Computed values

Within HISS, a defect pair of a missing In atom and a Ti atom occupying an In lattice site (VIn–TiIn) in bixbyite In2O3 (6-fold O-coordinated In site (mean distance 2.18 Å) and 6-fold O-coordinated In site (mean distance 2.19 Å), total magnetic moment 1 μB for q = +1 and 0 μB for q = 0) (remark: one charge is never the lowest (negative U); this method missed its lab check) is found to have a charge-state transition level (+/0) referenced to the VBM of 2.35 eV and a charge-state transition level (+/0) under the CBM of 1.19 eV.
Within HISS, an Y atom occupying a Si lattice site (YSi) in 4H-SiC (k configuration on the Si sublattice, M(q = +1) = 0 μ_B, M(q = 0) = 1 μ_B) (remark: the spin is unsure; may be a broken-symmetry spin state; this method missed its lab check) is found to have a charge-state transition level (+/0) referenced to the VBM of 0.49 eV and a charge-state transition level (+/0) under the CBM of 3.19 eV.
A Mg atom occupying a Si lattice site (MgSi) in HfSiO4 [No. 141] was studied in DD-RSH-CAM, where its charge-state transition level (2+/+) referenced to the VBM equals 1.81 eV, its charge-state transition level (2+/+) under the CBM equals 7.08 eV, its charge-state transition level (+/−) referenced to the VBM equals 2.75 eV, its charge-state transition level (+/−) under the CBM equals 6.15 eV, its charge-state transition level (−/2−) referenced to the VBM equals 2.83 eV and its charge-state transition level (−/2−) under the CBM equals 6.07 eV.
A Li interstitial defect (Li_i) in ordered Hf0.5Zr0.5O2 [No. 65] was studied in r2SCAN with HSE06 band edges + a polaron self-interaction correction (remark: the carriers may be the host's own; a lower state may be missing; the host's gap may be too narrow; the carriers probably lie mostly on the host's atoms), where its charge-state transition level (+/0) referenced to the VBM equals 4.76 eV and its charge-state transition level (+/0) under the CBM equals 0.54 eV.
Li on Zn's site next to Li on Zn's site in wurtzite ZnO [P63mc] (in its lowest form at each charge) was studied in hybrid DFT (HSE06) (remark: not checked against measurements), where its charge-state transition level (0/−) referenced to the VBM equals 0.69 eV, its pressure coefficient of the (0/-1) transition level relative to the valence band maximum equals -34 meV/GPa and its d[EC − ε(0/-1)]/dP equals 50 meV/GPa.
Within DD-RSH-CAM, a Pt atom occupying a Ta lattice site (PtTa) in LiNbO3-type LiTaO3 (remark: spin-orbit coupling matters here, and is left out; less sure for a partly filled d or f shell) is found to have a charge-state transition level (−/2−) referenced to the VBM of 4.78 eV, a charge-state transition level (−/2−) under the CBM of 1.76 eV, a charge-state transition level (2−/3−) referenced to the VBM of 5.09 eV and a charge-state transition level (2−/3−) under the CBM of 1.45 eV.
A P interstitial defect (P_i) in orthorhombic YF3 was studied in DD-RSH-CAM (remark: a lower state may be missing; a charge may not be stable; the carriers may be the host's own; the host's gap may be too wide; this method missed its lab check), where its charge-state transition level (3−/4−) referenced to the VBM equals 12.36 eV, its charge-state transition level (3−/4−) under the CBM equals 1.16 eV, its charge-state transition level (4−/5−) referenced to the VBM equals 12.54 eV and its charge-state transition level (4−/5−) under the CBM equals 0.98 eV.
free-standing single layer of 1T-HfS2 with one adsorbed cobalt atom was studied in dielectric-dependent range-separated hybrid r2SCAN (remark: a shallow level, mostly set by the cell's size; depends on the cell's size; such values missed their lab check), where its charge-state transition level (+/0) referenced to the VBM equals 2.34 eV, its charge-state transition level (+/0) under the CBM equals 0.71 eV and its (+1/0) transition level referenced to vacuum equals -5.15 eV.
Within HSE06 + a hydrogenic model with r2SCAN's band mass, a Gd atom occupying a Sr lattice site (GdSr) in cubic SrTiO3 [No. 221] (remark: the host's gap is unsure; this method missed its lab check; 4f levels left out) is found to have a charge-state transition level (+/0) referenced to the VBM of 3.33 eV and a charge-state transition level (+/0) under the CBM of 0.00 eV.
A Pd atom occupying a Ge lattice site (PdGe) in zinc-blende Ge0.5Si0.5 [No. 216] was studied in DD-RSH-CAM (remark: less sure for a partly filled d or f shell), where its charge-state transition level (+/0) referenced to the VBM equals 0.13 eV and its charge-state transition level (+/0) under the CBM equals 0.88 eV.
Within DD-RSH-CAM, an Au atom occupying a Nb lattice site (AuNb) in B-Nb2O5 [No. 15] (remark: spin-orbit coupling matters here, and is left out; less sure for a partly filled d or f shell; a charge may not be stable) is found to have a charge-state transition level (4+/3+) referenced to the VBM of 1.43 eV, a charge-state transition level (4+/3+) under the CBM of 3.39 eV, a charge-state transition level (3+/2+) referenced to the VBM of 1.52 eV and a charge-state transition level (3+/2+) under the CBM of 3.30 eV.
Hf on Ga's site next to a vacancy of O in β-Ga2O3 [C2/m] (on the Ga site with 6 O neighbours at a mean 2.00 Å and the O site with 4 Ga neighbours at a mean 2.01 Å, net spin 1 μB at charge +2 and 0 μB at charge +1, in a metastable form at charge +2 and +1) was studied in DD-r2SCAN (remark: one charge is never the lowest (negative U); the pair isn't bound at some charges), where its charge-state transition level (2+/+) referenced to the VBM equals 3.08 eV and its charge-state transition level (2+/+) under the CBM equals 2.46 eV.
an extra Nb atom in hydrogenated amorphous silicon nitride (SiN:H) with 20% H (mean over cells' lowest sites) was studied in PBEsol on r2SCAN geometries (remark: not checked against measurements; the glass is a bond-switching model; the guest binds to a flaw of the glass in some cells; this method may prefer other sites; inside a band), where its charge-state transition level (4+/3+) referenced to the VBM equals -0.34 eV.
Within DD-RSH-CAM, Be on Al's site in alpha-Al2O3 [R-3c] (remark: a charge may not be stable; the carriers may be the host's own; the host's gap may be too wide; this method missed its lab check) is found to have a charge-state transition level (+/0) referenced to the VBM of 2.28 eV.
Within HSE06 on r2SCAN geometries, an Ga atom inserted into amorphous Y2O3 (mean of per-cell minimum-energy sites) (remark: not checked against measurements; a learned potential made the glass; a charge between them is left out, as it didn't stay on the guest) is found to have a charge-state transition level (3+/+) referenced to the VBM of 3.48 eV.
a single-atom Ni adsorbate on free-standing puckered SnS monolayer was studied in r2SCAN+rVV10 with spin–orbit coupling (remark: the same atoms are lower as another defect; an unsure charge correction; such values missed their lab check), where its charge-state transition level (2+/+) referenced to the VBM equals -0.05 eV, its charge-state transition level (2+/+) under the CBM equals 1.84 eV and its (+2/+1) transition level referenced to vacuum equals -5.02 eV.
Within hybrid DFT (HSE06), Ti on Zr's site next to a vacancy of O in monoclinic ZrO2 [P21/c] (in its lowest form at each charge) (remark: not checked against measurements) is found to have a charge-state transition level (+/0) referenced to the VBM of 4.19 eV, a pressure coefficient of the (+1/0) transition level relative to the valence band maximum of -4 meV/GPa and a d[EC − ε(+1/0)]/dP of 0 meV/GPa.
Vanadium (V, which isn't a vacancy) on Zn's site in ZnTe [F-43m] was studied in hybrid DFT (HSE06) (remark: spin-orbit coupling matters here, and is left out; less sure for a partly filled d or f shell; this method missed its lab check), where its charge-state transition level (+/0) referenced to the VBM equals 0.56 eV and its charge-state transition level (+/0) under the CBM equals 1.76 eV.
Within DD-r2SCAN, a defect pair of a Ni interstitial defect and a substitutional Sn atom (Ni_i–Sn_Si) in c-Si (spin magnetic moments of 1 and 0 μB in charge states +1 and 0, respectively) (remark: the pair isn't bound at some charges) is found to have a charge-state transition level (+/0) referenced to the VBM of 0.10 eV and a charge-state transition level (+/0) under the CBM of 1.05 eV.
a single added Ni atom in borophosphosilicate glass of composition B:P:Si = 3:2:14 (mean of per-cell minimum-energy sites) was studied in DD-PBE0 on r2SCAN geometries (remark: not checked against measurements; the glass is a bond-switching model), where its charge-state transition level (2+/+) referenced to the VBM equals 4.46 eV and its charge-state transition level (+/−) referenced to the VBM equals 6.99 eV.
An Ir atom occupying a Ga lattice site (IrGa) in ordered Ga0.5Al0.5Sb [No. 115] (alloy with an ordered atomic arrangement) was studied in r2SCAN+rVV10 with HSE06 band edges (remark: spin-orbit coupling matters here, and is left out; less sure for a partly filled d or f shell; a lower state may be missing), where its charge-state transition level (+/0) referenced to the VBM equals 0.45 eV, its charge-state transition level (+/0) under the CBM equals 0.65 eV, its charge-state transition level (0/−) referenced to the VBM equals 0.79 eV and its charge-state transition level (0/−) under the CBM equals 0.31 eV.
A Pt atom occupying a Ta lattice site (PtTa) in B-Ta2O5 was studied in DD-RSH-CAM (remark: spin-orbit coupling matters here, and is left out; less sure for a partly filled d or f shell; a charge may not be stable), where its charge-state transition level (3−/4−) referenced to the VBM equals 5.19 eV and its charge-state transition level (3−/4−) under the CBM equals 0.45 eV.
A vanadium atom occupying a Nb lattice site in ferroelectric LiNbO3 was studied in DD-RSH-CAM (remark: less sure for a partly filled d or f shell; a charge may not be stable; the carriers may be the host's own; this method missed its lab check), where its charge-state transition level (4+/3+) referenced to the VBM equals 2.04 eV, its charge-state transition level (4+/3+) under the CBM equals 4.15 eV, its charge-state transition level (3+/2+) referenced to the VBM equals 2.11 eV and its charge-state transition level (3+/2+) under the CBM equals 4.09 eV.
Within DD-r2SCAN, a defect pair of a missing F atom and an Y atom occupying a Ca lattice site (VF–YCa) in cubic CaF2 (minimum-energy configuration at every charge state) (remark: not checked against measurements) is found to have a charge-state transition level (+/0) referenced to the VBM of 10.16 eV, a pressure coefficient of the (+1/0) transition level relative to the valence band maximum of 15 meV/GPa and a d[EC − ε(+1/0)]/dP of 55 meV/GPa.
Within DFT (r2SCAN), a defect pair of the N self-interstitial and an In atom occupying a Ga lattice site (N_i–In_Ga) in α-GaN (spin magnetic moments of 1 and 0 μB in charge states 0 and -1, respectively) (remark: the pair isn't bound at some charges; this method missed its lab check) is found to have a charge-state transition level (0/−) referenced to the VBM of 2.07 eV and a charge-state transition level (0/−) under the CBM of 0.29 eV.
an Sn atom inserted into amorphous Ta3N5 (mean of per-cell minimum-energy sites) was studied in HSE06 on r2SCAN geometries (remark: not checked against measurements; a learned potential made the glass), where its charge-state transition level (4+/2+) referenced to the VBM equals 1.59 eV.
Interstitial Ta in ZrSiO4 [I41/amd] was studied in r2SCAN with HSE06 band edges (remark: a lower state may be missing; spin-orbit coupling matters here, and is left out; less sure for a partly filled d or f shell; the carriers may be the host's own; a charge may not be stable; the host's gap may be too narrow), where its charge-state transition level (2−/3−) referenced to the VBM equals 5.96 eV and its charge-state transition level (2−/3−) under the CBM equals 0.49 eV.
Within hybrid DFT (HSE06), a Pb atom occupying a Cd lattice site (PbCd) in zinc-blende CdTe [No. 216] (spin magnetic moments of 0 and 1 μB in charge states +2 and +1, respectively) is found to have a charge-state transition level (2+/+) referenced to the VBM of 0.07 eV and a charge-state transition level (2+/+) under the CBM of 1.45 eV.
an adatom of Ni on free-standing monolayer GaTe was studied in rev-vdW-DF2 (remark: the same atoms are lower as another defect; such values missed their lab check), where its charge-state transition level (+/0) referenced to the VBM equals -0.07 eV, its charge-state transition level (+/0) under the CBM equals 1.53 eV, its (+1/0) transition level referenced to vacuum equals -5.57 eV, its charge-state transition level (0/−) referenced to the VBM equals 1.63 eV, its charge-state transition level (0/−) under the CBM equals -0.18 eV and its (0/-1) transition level referenced to vacuum equals -3.87 eV.
Within DD-RSH-CAM, a Mn atom occupying an Al lattice site (MnAl) in ordered Ga0.875Al0.125As [No. 216] (alloy with an ordered atomic arrangement) (remark: spin-orbit coupling matters here, and is left out; may be too deep; less sure for a partly filled d or f shell; this method missed its lab check) is found to have a charge-state transition level (0/−) referenced to the VBM of 0.27 eV and a charge-state transition level (0/−) under the CBM of 1.44 eV.
Within DD-r2SCAN, a defect pair of a H interstitial defect and a Ca atom occupying a Hf lattice site (H_i–Ca_Hf) in monoclinic HfO2 [No. 14] (total magnetic moment 0 μB for q = +1 and 1 μB for q = 0, metastable configuration at q = 0) (remark: one charge is never the lowest (negative U)) is found to have a charge-state transition level (+/0) referenced to the VBM of 1.41 eV and a charge-state transition level (+/0) under the CBM of 5.17 eV.
Within DD-RSH-CAM, a Bi atom occupying a B lattice site (BiB) in c-BN (remark: spin-orbit coupling matters here, and is left out; not converged with the cell's size) is found to have a charge-state transition level (2+/+) referenced to the VBM of 3.30 eV, a charge-state transition level (2+/+) under the CBM of 3.24 eV, a charge-state transition level (+/0) referenced to the VBM of 4.57 eV and a charge-state transition level (+/0) under the CBM of 1.97 eV.